Simulation summary

Calculations on Sr₂CaLa₂Zr₃O₁₂ (P1) with DFT-r2SCAN yield a heat of formation of -3.61 eV per atom.
With DFT-r2SCAN, we obtain for SrIn2As2 (P63/mmc) a heat of formation of -0.81 eV per atom.
Calculations on K₂PdAs₂ (Cmcm) with DFT-HSE06 yield a heat of formation of -0.61 eV per atom.
Calculations on Ca₂ZnGa₇ (C2) with DFT-r2SCAN yield a heat of formation of -0.43 eV per atom.